Relaxed structures from a DFT study of interstitial H near the interface of pseudomorphic Al0.5Ga0.5N on GaN(0001)

They can include metastable forms and reference structures, such as a clean host or a free molecule. Learned potentials proposed many of the starting structures, and made any amorphous part.

A periodic cell (Al40Ga120HN160, net moment 1 μB), relaxed in r2SCAN:
321
Lattice="12.7344 0 0 0 11.0283 0 0 0 25.6158" pbc="T T T"
N 0.004 1.842 0.727
N 3.185 1.839 0.683
N 6.372 1.842 0.727
N 9.552 1.84 0.679
N 1.593 4.593 0.694
N 4.78 4.596 0.739
N 7.96 4.597 0.681
N 11.148 4.599 0.727
N 3.188 7.356 0.742
N 6.371 7.356 0.693
N 9.556 7.356 0.727
N 12.733 7.356 0.693
N 1.594 10.115 0.739
N 4.78 10.113 0.693
N 7.964 10.113 0.727
N 11.144 10.111 0.681
Ga 4.774 0.921 1.349
Ga 11.139 0.919 1.343
Ga 9.548 3.675 1.342
Ga 7.959 6.432 1.348
Ga 1.599 0.928 1.361
Ga 7.968 0.925 1.355
Ga 0.005 3.68 1.36
Ga 3.181 3.672 1.353
Ga 6.379 3.681 1.36
Ga 1.587 6.431 1.352
Ga 4.786 6.438 1.364
Ga 11.148 6.438 1.36
Ga 3.192 9.199 1.364
Ga 6.368 9.192 1.352
Ga 9.559 9.196 1.356
Ga 12.729 9.192 1.352
N 1.597 0.924 3.309
N 4.776 0.922 3.302
N 7.964 0.923 3.304
N 11.143 0.92 3.297
N 0.004 3.679 3.308
N 3.185 3.677 3.304
N 6.373 3.68 3.308
N 9.552 3.678 3.296
N 1.592 6.434 3.304
N 4.78 6.437 3.311
N 7.961 6.434 3.3
N 11.146 6.436 3.308
N 0 9.192 3.303
N 3.188 9.194 3.311
N 6.369 9.192 3.303
N 9.555 9.194 3.305
Ga 0.001 1.84 3.939
Ga 3.187 1.841 3.946
Ga 6.37 1.84 3.939
Ga 9.554 1.841 3.939
Ga 1.595 4.598 3.945
Ga 4.778 4.597 3.941
Ga 7.964 4.598 3.942
Ga 11.143 4.597 3.939
Ga 0.003 7.355 3.944
Ga 3.185 7.354 3.941
Ga 6.372 7.355 3.944
Ga 9.553 7.355 3.939
Ga 1.593 10.112 3.941
Ga 4.779 10.113 3.944
Ga 7.962 10.112 3.939
Ga 11.145 10.113 3.942
N 0.002 1.84 5.893
N 3.186 1.841 5.898
N 6.369 1.84 5.893
N 9.553 1.841 5.892
N 1.594 4.598 5.897
N 4.777 4.598 5.895
N 7.961 4.598 5.895
N 11.144 4.597 5.893
N 0.002 7.355 5.897
N 3.185 7.354 5.896
N 6.369 7.355 5.897
N 9.553 7.354 5.893
N 1.594 10.111 5.895
N 4.778 10.112 5.897
N 7.961 10.112 5.893
N 11.145 10.112 5.895
Ga 1.593 0.921 6.529
Ga 4.779 0.921 6.529
Ga 7.961 0.922 6.527
Ga 11.144 0.922 6.527
Ga 0.001 3.678 6.528
Ga 3.186 3.679 6.53
Ga 6.369 3.678 6.528
Ga 9.553 3.678 6.526
Ga 1.594 6.436 6.53
Ga 4.777 6.436 6.53
Ga 7.961 6.436 6.528
Ga 11.144 6.435 6.528
Ga 0.002 9.193 6.53
Ga 3.185 9.192 6.53
Ga 6.37 9.193 6.53
Ga 9.552 9.193 6.527
N 1.593 0.92 8.487
N 4.778 0.92 8.485
N 7.961 0.921 8.484
N 11.144 0.922 8.482
N 0.002 3.678 8.487
N 3.186 3.68 8.487
N 6.369 3.678 8.487
N 9.553 3.678 8.481
N 1.595 6.436 8.488
N 4.776 6.436 8.49
N 7.961 6.436 8.484
N 11.145 6.435 8.487
N 0.002 9.192 8.487
N 3.185 9.191 8.49
N 6.369 9.192 8.487
N 9.553 9.193 8.484
Ga 0 1.839 9.114
Ga 3.187 1.84 9.111
Ga 6.369 1.839 9.114
Ga 9.554 1.841 9.113
Ga 1.594 4.598 9.115
Ga 4.777 4.597 9.118
Ga 7.963 4.597 9.112
Ga 11.142 4.596 9.114
Ga 0.003 7.354 9.115
Ga 3.185 7.354 9.121
Ga 6.37 7.354 9.116
Ga 9.551 7.355 9.114
Ga 1.593 10.111 9.118
Ga 4.778 10.112 9.116
Ga 7.961 10.112 9.114
Ga 11.144 10.113 9.112
N 3.187 1.841 11.068
N 6.367 1.838 11.075
N 9.554 1.841 11.072
N 12.731 1.838 11.075
N 1.594 4.6 11.078
N 4.776 4.598 11.084
N 7.964 4.598 11.069
N 11.139 4.595 11.075
N 0.004 7.354 11.078
N 3.182 7.353 11.089
N 6.369 7.354 11.078
N 9.549 7.354 11.075
N 1.592 10.11 11.084
N 4.777 10.112 11.078
N 7.959 10.111 11.075
N 11.144 10.114 11.07
Ga 1.593 0.926 11.693
Ga 4.776 0.924 11.704
Ga 7.963 0.922 11.698
Ga 11.14 0.92 11.708
Ga 3.183 3.674 11.702
Ga 6.375 3.677 11.694
Ga 9.55 3.676 11.709
Ga 12.732 3.677 11.693
Ga 1.59 6.434 11.712
Ga 4.778 6.436 11.704
Ga 7.962 6.431 11.704
Ga 11.141 6.434 11.693
Ga 3.186 9.193 11.704
Ga 6.37 9.193 11.703
Ga 9.553 9.193 11.697
Ga 12.729 9.194 11.702
N 1.624 0.945 13.652
N 4.748 0.908 13.676
N 7.995 0.94 13.657
N 11.111 0.903 13.681
N 0.027 3.694 13.651
N 3.154 3.655 13.674
N 6.408 3.694 13.652
N 9.522 3.659 13.682
N 1.564 6.418 13.704
N 7.934 6.414 13.675
N 4.807 6.455 13.681
N 11.171 6.451 13.651
N 3.217 9.208 13.681
N 6.344 9.177 13.674
N 9.584 9.21 13.657
N 12.698 9.178 13.674
Al 1.591 4.579 14.236
Ga 4.782 4.579 14.247
Al 6.386 7.362 14.239
Al 12.719 7.362 14.236
Ga 1.579 10.123 14.247
Al 4.793 10.121 14.239
Al 3.186 1.837 14.252
Ga 6.376 1.84 14.265
Al 9.553 1.841 14.257
Ga 12.732 1.841 14.264
Al 7.964 4.597 14.255
Ga 11.143 4.597 14.265
Ga 3.187 7.355 14.266
Ga 9.553 7.356 14.264
Ga 7.967 10.115 14.266
Al 11.139 10.114 14.255
N 1.554 4.546 16.134
N 6.364 7.345 16.134
N 12.674 7.347 16.134
N 4.767 10.112 16.134
N 3.153 1.819 16.154
N 9.52 1.821 16.157
N 0.024 1.856 16.23
N 6.406 1.856 16.23
N 4.815 4.588 16.21
N 7.93 4.579 16.156
N 11.174 4.617 16.232
N 9.581 7.374 16.23
N 1.604 10.148 16.21
N 7.994 10.13 16.232
N 11.108 10.093 16.155
N 3.216 7.372 16.328
Ga 1.493 6.378 16.707
Al 4.863 6.393 16.714
Al 3.191 9.288 16.714
Al 1.59 0.937 16.791
Ga 4.779 0.931 16.797
Al 7.97 0.922 16.794
Ga 11.132 0.915 16.798
Ga 3.181 3.666 16.792
Al 6.386 3.67 16.792
Ga 9.545 3.672 16.798
Al 12.727 3.668 16.793
Ga 7.967 6.429 16.798
Al 11.132 6.437 16.793
Ga 6.37 9.193 16.793
Al 9.556 9.196 16.794
Ga 12.72 9.197 16.792
N 4.849 6.434 18.631
Ga 3.187 7.355 18.59
N 3.22 9.256 18.631
N 1.629 0.942 18.688
N 7.997 0.941 18.69
N 0.039 3.7 18.688
N 6.404 3.699 18.689
N 1.538 6.403 18.705
N 11.182 6.457 18.689
N 9.588 9.213 18.69
N 4.746 0.903 18.76
N 11.113 0.902 18.761
N 3.155 3.664 18.756
N 9.521 3.66 18.761
N 7.928 6.418 18.761
N 6.333 9.171 18.756
N 12.709 9.173 18.756
Ga 0.007 1.845 19.331
Al 3.182 1.837 19.329
Ga 6.381 1.844 19.331
Al 9.549 1.837 19.331
Al 1.591 4.588 19.328
Ga 4.786 4.592 19.332
Al 7.959 4.594 19.331
Ga 11.151 4.602 19.331
Al 6.37 7.356 19.33
Ga 9.561 7.361 19.332
Al 12.727 7.357 19.328
Ga 1.593 10.121 19.332
Al 4.78 10.112 19.329
Ga 7.971 10.117 19.331
Al 11.139 10.11 19.33
H 3.178 7.353 20.505
N 3.15 1.824 21.221
N 9.517 1.818 21.221
N 1.559 4.583 21.22
N 7.926 4.577 21.222
N 6.326 7.33 21.221
N 12.706 7.332 21.22
N 4.734 10.088 21.221
N 11.112 10.088 21.221
N 0.034 1.859 21.291
N 6.401 1.858 21.291
N 4.81 4.62 21.292
N 11.177 4.617 21.292
N 9.584 7.374 21.291
N 1.63 10.13 21.292
N 7.989 10.127 21.292
N 3.213 7.371 21.515
Al 1.597 0.931 21.868
Ga 4.771 0.922 21.868
Al 7.967 0.922 21.867
Ga 11.135 0.915 21.866
Al 0.003 3.677 21.867
Ga 3.177 3.674 21.873
Al 6.38 3.677 21.868
Ga 9.545 3.671 21.866
Ga 1.531 6.399 21.927
Al 4.831 6.41 21.926
Ga 7.958 6.429 21.867
Al 11.144 6.438 21.867
Ga 6.36 9.187 21.872
Al 9.557 9.196 21.867
Ga 12.727 9.188 21.872
Al 3.19 9.252 21.926
N 1.631 0.943 23.759
N 4.745 0.902 23.822
N 7.998 0.942 23.757
N 11.111 0.901 23.82
N 0.041 3.7 23.758
N 3.152 3.66 23.826
N 6.406 3.7 23.759
N 9.52 3.659 23.82
N 7.928 6.417 23.822
N 4.824 6.451 23.796
N 11.183 6.458 23.758
N 3.223 9.225 23.796
N 6.334 9.172 23.825
N 9.59 9.214 23.758
N 12.704 9.172 23.825
N 1.552 6.411 23.858
Ga 0.006 1.844 24.397
Al 3.183 1.838 24.407
Ga 6.378 1.843 24.398
Al 9.551 1.839 24.402
Al 1.589 4.587 24.422
Ga 4.786 4.591 24.415
Al 7.96 4.596 24.404
Ga 11.15 4.601 24.396
Ga 3.192 7.358 24.42
Al 6.375 7.356 24.421
Ga 9.559 7.359 24.397
Al 12.726 7.356 24.422
Ga 1.592 10.122 24.415
Al 4.782 10.116 24.422
Ga 7.969 10.116 24.397
Al 11.141 10.111 24.404

A periodic cell (Al40Ga120HN160, net moment 1 μB), relaxed in r2SCAN:
321
Lattice="12.7344 0 0 0 11.0283 0 0 0 25.6158" pbc="T T T"
N 0.002 1.84 0.725
N 3.18 1.833 0.691
N 6.368 1.841 0.724
N 9.549 1.839 0.678
N 1.585 4.595 0.691
N 4.77 4.594 0.707
N 7.955 4.596 0.677
N 11.143 4.597 0.727
N 3.186 7.353 0.723
N 6.366 7.352 0.676
N 9.553 7.355 0.723
N 12.733 7.351 0.679
N 1.593 10.109 0.726
N 4.774 10.109 0.678
N 7.961 10.113 0.725
N 11.141 10.109 0.678
Ga 11.135 0.915 1.345
Ga 3.176 3.672 1.349
Ga 9.543 3.673 1.345
Ga 7.955 6.433 1.344
Ga 6.363 9.188 1.343
Ga 12.727 9.187 1.345
Ga 1.591 0.918 1.364
Ga 4.774 0.913 1.351
Ga 7.966 0.924 1.357
Ga -0.001 3.677 1.365
Ga 6.371 3.681 1.353
Ga 1.585 6.436 1.351
Ga 4.781 6.437 1.353
Ga 11.147 6.439 1.358
Ga 3.191 9.194 1.358
Ga 9.557 9.195 1.356
N 1.593 0.92 3.308
N 4.775 0.918 3.299
N 7.961 0.922 3.304
N 11.141 0.919 3.297
N 0.001 3.677 3.309
N 3.183 3.676 3.296
N 6.367 3.68 3.3
N 9.548 3.676 3.297
N 1.591 6.434 3.3
N 4.778 6.433 3.3
N 7.958 6.434 3.296
N 11.145 6.436 3.305
N 3.187 9.192 3.305
N 6.366 9.19 3.296
N 9.553 9.193 3.304
N 12.733 9.19 3.297
Ga 3.185 1.839 3.944
Ga 6.367 1.84 3.939
Ga 9.552 1.84 3.943
Ga 12.732 1.838 3.943
Ga 1.593 4.597 3.944
Ga 4.775 4.596 3.94
Ga 7.959 4.597 3.941
Ga 11.14 4.596 3.941
Ga 0.001 7.354 3.945
Ga 3.185 7.353 3.94
Ga 6.369 7.354 3.941
Ga 9.55 7.354 3.939
Ga 1.591 10.108 3.941
Ga 4.778 10.11 3.944
Ga 7.959 10.11 3.938
Ga 11.144 10.111 3.943
N 0 1.839 5.895
N 3.185 1.84 5.895
N 6.367 1.84 5.893
N 9.552 1.84 5.895
N 1.593 4.597 5.895
N 4.776 4.597 5.893
N 7.959 4.597 5.893
N 11.143 4.597 5.894
N 0.001 7.354 5.896
N 3.185 7.353 5.893
N 6.368 7.354 5.893
N 9.551 7.354 5.893
N 1.593 10.11 5.894
N 4.777 10.111 5.895
N 7.959 10.111 5.892
N 11.144 10.111 5.895
Ga 1.592 0.92 6.532
Ga 4.777 0.921 6.531
Ga 7.959 0.92 6.53
Ga 11.143 0.921 6.531
Ga 0 3.678 6.531
Ga 3.185 3.678 6.532
Ga 6.367 3.678 6.531
Ga 9.551 3.678 6.53
Ga 1.593 6.435 6.531
Ga 4.776 6.435 6.531
Ga 7.96 6.435 6.53
Ga 11.143 6.435 6.531
Ga 0.001 9.192 6.532
Ga 3.184 9.191 6.532
Ga 6.369 9.192 6.53
Ga 9.551 9.192 6.53
N 1.594 0.921 8.489
N 4.777 0.921 8.486
N 7.96 0.921 8.487
N 11.145 0.921 8.486
N 0.002 3.678 8.489
N 3.186 3.678 8.486
N 6.369 3.678 8.488
N 9.553 3.678 8.485
N 1.594 6.435 8.486
N 4.777 6.435 8.488
N 7.961 6.435 8.485
N 11.144 6.435 8.488
N 0.002 9.192 8.486
N 3.185 9.192 8.489
N 6.369 9.192 8.485
N 9.552 9.192 8.487
Ga 0.001 1.839 9.121
Ga 3.187 1.841 9.119
Ga 6.368 1.84 9.12
Ga 9.553 1.841 9.117
Ga 1.595 4.598 9.119
Ga 4.776 4.596 9.121
Ga 7.962 4.598 9.118
Ga 11.143 4.596 9.12
Ga 0.003 7.355 9.118
Ga 3.185 7.353 9.121
Ga 6.37 7.355 9.118
Ga 9.551 7.354 9.119
Ga 1.593 10.111 9.121
Ga 4.779 10.112 9.118
Ga 7.96 10.111 9.12
Ga 11.146 10.112 9.117
N 0 1.839 11.082
N 3.188 1.842 11.077
N 6.366 1.84 11.081
N 9.555 1.842 11.075
N 1.597 4.599 11.077
N 4.775 4.596 11.082
N 7.963 4.599 11.075
N 11.143 4.596 11.081
N 0.005 7.356 11.076
N 3.184 7.353 11.082
N 6.371 7.356 11.076
N 9.551 7.354 11.08
N 1.592 10.111 11.082
N 4.779 10.114 11.076
N 7.959 10.111 11.08
N 11.147 10.113 11.075
Ga 1.596 0.923 11.704
Ga 4.775 0.921 11.714
Ga 7.963 0.923 11.701
Ga 11.143 0.92 11.712
Ga 0.004 3.68 11.703
Ga 3.184 3.678 11.715
Ga 6.371 3.68 11.703
Ga 9.551 3.677 11.712
Ga 1.592 6.434 11.714
Ga 4.779 6.437 11.704
Ga 7.96 6.435 11.712
Ga 11.146 6.437 11.702
Ga 0 9.191 11.713
Ga 3.187 9.194 11.703
Ga 6.367 9.192 11.713
Ga 9.554 9.194 11.701
N 1.628 0.941 13.663
N 4.747 0.905 13.686
N 7.994 0.941 13.659
N 11.115 0.904 13.683
N 0.037 3.698 13.662
N 3.157 3.661 13.689
N 6.402 3.698 13.662
N 9.524 3.661 13.683
N 1.565 6.417 13.687
N 7.932 6.419 13.683
N 4.811 6.455 13.663
N 11.179 6.455 13.659
N 3.219 9.212 13.661
N 6.339 9.177 13.684
N 9.586 9.212 13.659
N 12.707 9.175 13.685
Ga 0.004 1.841 14.268
Al 3.187 1.841 14.261
Ga 6.373 1.841 14.268
Al 9.555 1.841 14.256
Al 1.596 4.598 14.261
Ga 4.781 4.6 14.271
Al 7.964 4.6 14.255
Ga 11.148 4.6 14.267
Al 0.004 7.355 14.258
Ga 3.188 7.357 14.269
Al 6.373 7.357 14.256
Ga 9.557 7.357 14.267
Ga 1.597 10.112 14.269
Al 4.779 10.113 14.258
Ga 7.965 10.114 14.267
Al 11.146 10.112 14.257
N 3.153 1.824 16.165
N 9.522 1.821 16.154
N 0.032 1.857 16.232
N 6.401 1.859 16.233
N 1.564 4.578 16.164
N 4.81 4.617 16.242
N 7.933 4.582 16.154
N 11.177 4.616 16.231
N 6.342 7.341 16.155
N 12.707 7.335 16.158
N 3.217 7.374 16.235
N 9.587 7.374 16.231
N 1.625 10.128 16.234
N 4.746 10.096 16.158
N 7.995 10.132 16.231
N 11.114 10.093 16.156
Al 1.595 0.922 16.787
Ga 4.774 0.918 16.794
Al 7.969 0.926 16.788
Ga 11.137 0.916 16.792
Al 0.005 3.679 16.786
Ga 3.18 3.675 16.794
Al 6.383 3.682 16.784
Ga 9.549 3.674 16.787
Ga 1.589 6.434 16.794
Al 4.788 6.448 16.784
Ga 7.959 6.435 16.789
Al 11.151 6.439 16.788
Al 3.193 9.198 16.79
Ga 6.366 9.195 16.79
Al 9.559 9.197 16.788
Ga 12.729 9.187 16.792
N 1.624 0.937 18.686
N 7.998 0.948 18.686
N 0.036 3.694 18.685
N 6.417 3.703 18.683
N 9.527 3.659 18.749
N 4.824 6.469 18.684
N 11.184 6.457 18.685
N 3.225 9.214 18.689
N 9.59 9.216 18.686
N 4.746 0.909 18.765
N 11.113 0.901 18.759
N 3.161 3.663 18.782
N 1.568 6.414 18.765
N 7.937 6.423 18.754
N 6.341 9.187 18.753
N 12.704 9.169 18.757
Ga 0.005 1.841 19.319
Al 3.176 1.828 19.306
Ga 6.382 1.849 19.318
Al 9.551 1.84 19.32
Al 1.581 4.594 19.307
Ga 4.8 4.613 19.268
Al 7.974 4.603 19.312
Ga 11.149 4.605 19.31
Al 0 7.349 19.323
Ga 3.2 7.361 19.318
Al 6.383 7.37 19.313
Ga 9.567 7.365 19.321
Ga 1.599 10.105 19.313
Al 4.777 10.113 19.323
Ga 7.975 10.123 19.32
Al 11.142 10.108 19.322
N 3.111 1.746 21.209
N 9.52 1.825 21.216
N 1.487 4.576 21.21
N 7.975 4.594 21.206
N 5.044 4.758 21.23
N 12.707 7.319 21.218
N 6.379 7.388 21.207
N 4.743 10.099 21.22
N 11.112 10.088 21.216
N 0.029 1.854 21.293
N 6.402 1.868 21.288
N 11.154 4.626 21.277
N 3.229 7.368 21.287
N 9.597 7.384 21.285
N 1.612 10.087 21.28
N 8.006 10.147 21.284
H 4.298 4.367 21.802
Al 1.546 0.838 21.861
Ga 4.78 0.913 21.872
Al 7.974 0.927 21.86
Ga 11.123 0.905 21.862
Al 6.488 3.674 21.864
Ga 9.555 3.673 21.862
Al 12.653 3.677 21.861
Ga 1.59 6.44 21.872
Ga 7.974 6.446 21.857
Al 11.147 6.442 21.861
Al 4.842 6.555 21.863
Al 3.192 9.195 21.86
Ga 6.382 9.223 21.861
Al 9.56 9.2 21.86
Ga 12.713 9.165 21.861
Ga 2.723 3.403 21.988
N 1.625 0.933 23.75
N 6.408 3.699 23.746
N 4.817 6.461 23.745
N 4.741 0.902 23.821
N 7.996 0.945 23.753
N 11.106 0.899 23.818
N 3.122 3.639 23.828
N 0.031 3.696 23.75
N 9.516 3.658 23.818
N 1.56 6.412 23.821
N 7.929 6.417 23.814
N 11.18 6.454 23.754
N 3.222 9.211 23.752
N 6.337 9.177 23.817
N 9.588 9.215 23.753
N 12.698 9.168 23.817
Al 3.18 1.8 24.433
Ga 6.377 1.841 24.398
Al 9.547 1.838 24.403
Ga 12.733 1.837 24.399
Al 1.558 4.611 24.433
Ga 4.794 4.607 24.385
Al 7.963 4.602 24.404
Ga 11.138 4.604 24.402
Ga 3.191 7.359 24.397
Al 6.376 7.359 24.403
Ga 9.559 7.361 24.394
Al 12.727 7.352 24.404
Ga 1.594 10.099 24.4
Al 4.776 10.104 24.402
Ga 7.969 10.117 24.396
Al 11.138 10.107 24.402

A periodic cell (Al40Ga120HN160, net moment 1 μB), relaxed in r2SCAN:
321
Lattice="12.7344 0 0 0 11.0283 0 0 0 25.6158" pbc="T T T"
N 0.005 1.839 0.728
N 3.185 1.837 0.683
N 6.371 1.84 0.724
N 9.553 1.837 0.677
N 1.593 4.594 0.677
N 4.783 4.598 0.736
N 7.96 4.595 0.679
N 11.145 4.598 0.732
N 0.004 7.348 0.675
N 3.187 7.351 0.723
N 6.369 7.352 0.677
N 9.556 7.354 0.723
N 1.597 10.11 0.722
N 4.776 10.108 0.675
N 7.964 10.111 0.722
N 11.146 10.107 0.675
Ga 4.775 0.915 1.346
Ga 11.138 0.914 1.345
Ga 3.182 3.672 1.349
Ga 9.546 3.672 1.347
Ga 1.589 6.429 1.348
Ga 7.957 6.431 1.344
Ga 6.366 9.189 1.342
Ga 12.732 9.187 1.343
Ga 1.6 0.92 1.36
Ga 7.968 0.922 1.355
Ga 0.007 3.679 1.359
Ga 6.38 3.678 1.361
Ga 4.787 6.441 1.362
Ga 11.15 6.439 1.359
Ga 3.192 9.195 1.356
Ga 9.559 9.195 1.355
N 1.597 0.92 3.305
N 4.777 0.919 3.297
N 7.964 0.922 3.303
N 11.144 0.919 3.296
N 0.005 3.678 3.305
N 3.185 3.676 3.298
N 6.373 3.678 3.307
N 9.552 3.676 3.298
N 1.593 6.433 3.297
N 4.78 6.437 3.306
N 7.96 6.434 3.296
N 11.148 6.436 3.305
N 0.002 9.189 3.294
N 3.189 9.192 3.303
N 6.369 9.191 3.295
N 9.556 9.193 3.302
Ga 0.002 1.838 3.939
Ga 3.188 1.839 3.943
Ga 6.37 1.838 3.94
Ga 9.555 1.839 3.942
Ga 1.596 4.596 3.945
Ga 4.778 4.596 3.94
Ga 7.963 4.598 3.944
Ga 11.144 4.596 3.939
Ga 0.004 7.354 3.943
Ga 3.186 7.353 3.941
Ga 6.372 7.355 3.943
Ga 9.553 7.354 3.939
Ga 1.594 10.109 3.939
Ga 4.78 10.11 3.942
Ga 7.961 10.11 3.937
Ga 11.147 10.11 3.941
N 0.002 1.84 5.893
N 3.186 1.84 5.895
N 6.369 1.84 5.893
N 9.554 1.84 5.894
N 1.595 4.597 5.895
N 4.777 4.597 5.893
N 7.962 4.598 5.895
N 11.145 4.597 5.893
N 0.003 7.354 5.894
N 3.185 7.354 5.893
N 6.37 7.355 5.894
N 9.553 7.354 5.892
N 1.594 10.111 5.892
N 4.778 10.111 5.894
N 7.961 10.111 5.891
N 11.146 10.111 5.893
Ga 1.594 0.921 6.53
Ga 4.778 0.921 6.53
Ga 7.961 0.921 6.53
Ga 11.145 0.921 6.53
Ga 0.002 3.678 6.531
Ga 3.187 3.678 6.531
Ga 6.369 3.678 6.53
Ga 9.554 3.678 6.53
Ga 1.595 6.436 6.531
Ga 4.778 6.435 6.53
Ga 7.962 6.436 6.53
Ga 11.145 6.435 6.53
Ga 0.003 9.193 6.53
Ga 3.186 9.192 6.53
Ga 6.37 9.193 6.53
Ga 9.553 9.192 6.529
N 1.594 0.922 8.488
N 4.778 0.922 8.485
N 7.961 0.922 8.487
N 11.146 0.922 8.485
N 0.003 3.679 8.488
N 3.186 3.679 8.486
N 6.369 3.679 8.488
N 9.554 3.679 8.485
N 1.595 6.436 8.486
N 4.778 6.436 8.488
N 7.962 6.436 8.485
N 11.145 6.436 8.488
N 0.003 9.193 8.485
N 3.186 9.193 8.488
N 6.37 9.193 8.485
N 9.553 9.193 8.487
Ga 0.001 1.84 9.12
Ga 3.187 1.842 9.117
Ga 6.369 1.84 9.119
Ga 9.554 1.841 9.116
Ga 1.595 4.599 9.118
Ga 4.777 4.597 9.12
Ga 7.963 4.599 9.116
Ga 11.144 4.597 9.12
Ga 0.004 7.356 9.117
Ga 3.185 7.355 9.12
Ga 6.371 7.356 9.117
Ga 9.552 7.355 9.119
Ga 1.593 10.112 9.119
Ga 4.779 10.113 9.117
Ga 7.96 10.112 9.119
Ga 11.146 10.113 9.117
N -0.001 1.841 11.081
N 3.188 1.843 11.076
N 6.367 1.84 11.08
N 9.555 1.843 11.074
N 1.596 4.6 11.077
N 4.775 4.598 11.081
N 7.963 4.6 11.074
N 11.142 4.598 11.081
N 0.004 7.358 11.076
N 3.183 7.355 11.082
N 6.372 7.358 11.075
N 9.55 7.355 11.08
N 1.591 10.112 11.08
N 4.78 10.114 11.075
N 7.958 10.112 11.08
N 11.146 10.114 11.075
Ga 1.595 0.924 11.701
Ga 4.776 0.922 11.712
Ga 7.962 0.923 11.701
Ga 11.142 0.922 11.712
Ga 0.003 3.681 11.703
Ga 3.184 3.679 11.713
Ga 6.371 3.681 11.701
Ga 9.55 3.678 11.711
Ga 1.592 6.436 11.713
Ga 4.779 6.438 11.701
Ga 7.959 6.436 11.712
Ga 11.145 6.438 11.7
Ga 0 9.194 11.712
Ga 3.187 9.196 11.701
Ga 6.367 9.193 11.712
Ga 9.554 9.195 11.701
N 1.626 0.942 13.66
N 4.747 0.906 13.684
N 7.993 0.942 13.659
N 11.113 0.905 13.684
N 0.034 3.699 13.663
N 3.155 3.663 13.688
N 6.402 3.699 13.659
N 9.521 3.662 13.683
N 1.563 6.421 13.688
N 7.93 6.42 13.684
N 4.811 6.457 13.66
N 11.176 6.457 13.659
N 3.218 9.215 13.661
N 6.339 9.177 13.684
N 9.585 9.214 13.66
N 12.706 9.178 13.684
Ga 0.003 1.841 14.265
Al 3.187 1.841 14.256
Ga 6.372 1.844 14.267
Al 9.553 1.843 14.256
Al 1.594 4.6 14.257
Ga 4.782 4.602 14.264
Al 7.962 4.6 14.256
Ga 11.143 4.602 14.264
Al 0 7.359 14.254
Ga 3.19 7.36 14.264
Al 6.372 7.358 14.257
Ga 9.554 7.359 14.267
Ga 1.596 10.115 14.268
Al 4.78 10.115 14.257
Ga 7.963 10.115 14.268
Al 11.144 10.114 14.257
N 3.154 1.822 16.157
N 9.519 1.824 16.157
N 0.031 1.858 16.232
N 6.4 1.861 16.233
N 1.56 4.583 16.164
N 4.811 4.619 16.231
N 7.928 4.582 16.157
N 11.17 4.619 16.229
N 6.338 7.339 16.157
N 12.7 7.342 16.155
N 3.22 7.379 16.232
N 9.582 7.375 16.233
N 1.624 10.133 16.236
N 4.747 10.097 16.157
N 7.991 10.132 16.233
N 11.111 10.095 16.157
Al 1.598 0.928 16.79
Ga 4.774 0.919 16.791
Al 7.966 0.926 16.79
Ga 11.134 0.919 16.791
Ga 3.188 3.674 16.776
Al 6.377 3.683 16.788
Ga 9.543 3.676 16.791
Al 12.73 3.68 16.773
Ga 1.587 6.448 16.769
Al 4.786 6.442 16.785
Ga 7.954 6.434 16.792
Al 11.146 6.441 16.786
Al 3.192 9.203 16.787
Ga 6.364 9.191 16.793
Al 9.556 9.198 16.789
Ga 12.727 9.195 16.792
N 1.63 0.95 18.693
N 7.997 0.944 18.688
N 0.029 3.703 18.673
N 3.155 3.668 18.749
N 6.405 3.701 18.687
N 1.564 6.441 18.748
N 4.815 6.46 18.687
N 11.18 6.458 18.687
N 3.223 9.22 18.688
N 9.588 9.216 18.687
N 4.748 0.907 18.759
N 11.111 0.905 18.759
N 9.52 3.661 18.757
N 7.93 6.42 18.758
N 6.339 9.177 18.758
N 12.705 9.179 18.761
Al 1.585 4.627 19.2
Ga 0 1.844 19.312
Al 3.19 1.841 19.313
Ga 6.381 1.848 19.323
Al 9.546 1.84 19.323
Ga 4.792 4.606 19.31
Al 7.958 4.599 19.32
Ga 11.144 4.606 19.315
Ga 3.204 7.369 19.305
Al 6.37 7.357 19.322
Ga 9.558 7.364 19.322
Al 12.726 7.359 19.309
Ga 1.602 10.121 19.321
Al 4.779 10.113 19.32
Ga 7.97 10.119 19.323
Al 11.137 10.111 19.32
H 1.613 3.426 20.886
N 3.15 1.838 21.221
N 9.517 1.819 21.218
N 1.542 4.426 21.15
N 7.928 4.582 21.214
N 6.337 7.339 21.216
N 12.708 7.312 21.211
N 4.744 10.089 21.214
N 11.111 10.085 21.215
N 0.029 1.866 21.291
N 6.402 1.861 21.289
N 4.839 4.628 21.283
N 11.15 4.622 21.286
N 3.22 7.36 21.279
N 9.586 7.376 21.286
N 1.628 10.13 21.288
N 7.994 10.131 21.287
Al 1.597 0.919 21.871
Ga 4.78 0.906 21.86
Al 7.966 0.921 21.861
Ga 11.125 0.905 21.861
Ga 3.327 3.65 21.937
Al 6.4 3.68 21.863
Ga 9.524 3.669 21.863
Al 12.625 3.661 21.914
Al 4.801 6.445 21.866
Ga 7.955 6.434 21.861
Al 11.135 6.438 21.865
Ga 1.592 6.535 21.89
Al 3.197 9.205 21.86
Ga 6.367 9.189 21.861
Al 9.555 9.195 21.861
Ga 12.724 9.196 21.86
N 3.223 9.206 23.75
N 1.631 0.941 23.758
N 4.742 0.899 23.815
N 7.998 0.942 23.753
N 11.111 0.898 23.816
N 0.029 3.699 23.77
N 3.163 3.658 23.841
N 6.407 3.699 23.754
N 9.517 3.656 23.819
N 1.561 6.397 23.801
N 7.928 6.414 23.816
N 4.818 6.455 23.754
N 11.18 6.454 23.753
N 6.337 9.172 23.816
N 9.59 9.213 23.752
N 12.705 9.164 23.813
Ga 0.005 1.831 24.405
Al 3.185 1.824 24.415
Ga 6.378 1.841 24.395
Al 9.549 1.835 24.402
Al 1.588 4.583 24.409
Ga 4.805 4.609 24.42
Al 7.96 4.596 24.404
Ga 11.135 4.606 24.412
Al 12.723 7.349 24.405
Ga 3.205 7.356 24.402
Al 6.373 7.355 24.401
Ga 9.555 7.36 24.395
Ga 1.601 10.108 24.396
Al 4.778 10.106 24.4
Ga 7.968 10.115 24.393
Al 11.14 10.105 24.4
